Calculated properties

The etch step (*O)Si(OH)3 + H2O(g) → *OH + Si(OH)4(g) (H2O breaking the last Si-O back bond; once the site has reacted with 2 H2O) on amorphous SiO2 surface with 1.4 free OH/nm² (reacting Si initially has O nearest neighbors at 1.62, 1.63, 1.63 and 1.64 Å and loses its bond to the one at 1.64 Å, 1.45 nm² cell) was studied in transition-state theory on RPBE//r2SCAN+rVV10 (remark: r2SCAN+rVV10 missed its lab check on barriers; a higher saddle may lie on the way; one patch of a glass that a learned potential made; one site of one small amorphous model; the barrier may be largely the molecule's release from another site; the surface is metastable, as it has a lower form), where its log10 of the rate of crossing the barrier in s⁻¹ (from the gas at 1 Torr, per free site, 250 °C) equals -11.6, its log10 of the rate of crossing the barrier in s⁻¹ (from the gas at 1 Torr, per free site, 600 °C) equals -6.3, its log10 of the rate constant of crossing the barrier in s⁻¹ (from the adsorbed state, 25 °C) equals -19.0, its log10 of the rate constant of crossing the barrier in s⁻¹ (from the adsorbed state, 250 °C) equals -5.1 and its log10 of the rate constant of crossing the barrier in s⁻¹ (from the adsorbed state, 600 °C) equals 2.3.